ZrSi2 [Cmcm], free-standing 0.42 nm diameter [001] nanowire, 3 atoms per repeat, as ZrSi2, in a competing spin state with moments of up to 0.45 μB that sum to 0.47 μB
functional: RPBE on rescaled r2SCAN geometries
remark: not checked against measurements; another spin state competes
area-normalized axial ballistic conductance of the wire at 300 K: 0.998 ×10¹⁵ S/m²